{"compound": "Co₃Ga₂Ge", "space_group": "No. 65", "method": "r2SCAN", "remark": "without LO-TO splitting", "top optical phonon [cm⁻¹]": 265}
{"compound": "Ga₂AlN₃", "space_group": "No. 119", "system": "ε_[110] = +0.8%, uniaxial", "method": "r2SCAN", "remark": "without LO-TO splitting", "top optical phonon [cm⁻¹]": 751}
{"compound": "ordered LiMg₀.₅Zn₀.₅As", "space_group": "No. 115", "method": "HSE12s", "remark": "without LO-TO splitting", "top optical phonon [cm⁻¹]": 409}
{"compound": "LiNbIrGa", "space_group": "No. 216", "method": "PET-MAD-S 1.6+D3(BJ) (machine-learned potential)", "remark": "without LO-TO splitting", "top optical phonon [cm⁻¹]": 397}
{"compound": "beta′-MoO3", "space_group": "P21/c", "method": "r2SCAN", "remark": "without LO-TO splitting", "top optical phonon [cm⁻¹]": 1029, "lab value": "MoO3 (α, orthorhombic, Pnma): highest zone-centre phonon = 995 cm⁻¹ (powder, Raman-active modes only, Raman scattering)"}
{"compound": "Pb₃SnS₄", "space_group": "No. 166", "system": "under an applied pressure of 8 GPa", "method": "PBEsol", "remark": "without LO-TO splitting", "top optical phonon [cm⁻¹]": 263}
{"compound": "Bi₄O₇", "space_group": "No. 2", "system": "ε_biax = +2% in the (001) plane", "method": "PBEsol", "remark": "without LO-TO splitting", "top optical phonon [cm⁻¹]": 620}
{"compound": "V₄AuC₂S", "space_group": "No. 187", "method": "MACE-MPA-0 (machine-learned potential)", "remark": "without LO-TO splitting", "top optical phonon [cm⁻¹]": 545}
{"compound": "TiCrRu5Ir", "space_group": "Amm2", "system": "at 16 GPa", "method": "r2SCAN", "remark": "without LO-TO splitting", "top optical phonon [cm⁻¹]": 272}
{"compound": "Si₄As₇N", "space_group": "No. 146", "method": "r2SCAN", "remark": "without LO-TO splitting", "top optical phonon [cm⁻¹]": 464}
{"compound": "VFeB₂", "space_group": "No. 38", "system": "under an applied pressure of 10 GPa", "method": "HSE06", "remark": "doubtful; without LO-TO splitting", "top optical phonon [cm⁻¹]": 813}
{"compound": "SrAg₄Sb₂", "space_group": "No. 166", "system": "+3% uniaxial deformation along [112̄0], cell otherwise fixed", "method": "PET-OMat-S (machine-learned potential)", "remark": "without LO-TO splitting", "top optical phonon [cm⁻¹]": 125}
{"compound": "Ba₂SrS₃", "space_group": "No. 71", "method": "PET-MAD-S 1.6 (machine-learned potential)", "remark": "without LO-TO splitting", "top optical phonon [cm⁻¹]": 213}
{"compound": "ordered In₀.₂₅Ga₀.₂₅Al₀.₅N", "space_group": "No. 121", "system": "ε_biax = -2.4% in the (001) plane", "method": "r2SCAN", "remark": "without LO-TO splitting", "top optical phonon [cm⁻¹]": 706}
{"compound": "Ti2W3", "space_group": "R-3m", "system": "+1% biaxial strain in the (0001) plane", "method": "EAM (force field)", "remark": "without LO-TO splitting", "top optical phonon [cm⁻¹]": 284}
{"compound": "RbNbSe₃", "space_group": "No. 36", "system": "ε_biax = -1% in the (001) plane", "method": "PBEsol", "remark": "without LO-TO splitting", "top optical phonon [cm⁻¹]": 312}